According to rev-vdW-DF2, the band of the bend of OH bonded to Si and Sn (one mode per cell) at the reacting site before the step Sn-O-H* + HfCl4 → Sn-O-HfCl3* + HCl (earlier: SnCl4 binds at O-H and loses Cl as HCl, then H2O replaces the grafted group's Cl with OH, releasing HCl (three times)) on hydroxylated α-cristobalite SiO$_{2}$(101) (single silanols, 4.9 OH/nm²) (1.6 nm² cell) (remark: not checked against measurements) has an infrared intensity (per cell, field normal to the surface) of 19 km/mol.
According to r2SCAN+rVV10, the band of the in-plane vibration of H bonded to three Ru (the higher in wavenumber of 2 such; one mode per cell) at the reacting site before the step C5H5* + H* → CpH (earlier: CpH dissociates at a bond to H) on bare (0001)-oriented Ru (1.0 nm² cell) (remark: not checked against measurements) has an infrared intensity (per cell, field normal to the surface) of 0.5 km/mol.
According to r2SCAN+rVV10, the band of the antisymmetric N-H stretch of NH2 bonded to Ge (one mode per cell) at the reacting site after the step NH3(g) → NH2* + H* (at the two atoms of one dimer (bare Ge and bare Ge)) on otherwise H-covered Si(001)-2×1 (2.4 nm² cell) (remark: not checked against measurements; the product may have lower forms) has an infrared intensity (per cell, field normal to the surface) of 0.0 km/mol.
At the GGA-PBEsol level, the band of the Ge-S stretch of S bonded to Ge and Hf (mixed with the Hf-S stretch of S bonded to Ge and Hf; one mode per cell) at the reacting site after the step S-H* + Hf(NMe2)4 → S-Hf(NMe2)3* + HNMe2 on Ge(100)-(2×1), with one SH and one H on each dimer, and every SH on the same side of the row (1.3 nm² cell) (remark: not checked against measurements; the product may have lower forms; rough, from few k-points) shows an infrared intensity (per cell, summed over both in-plane directions) of 7.5 km/mol.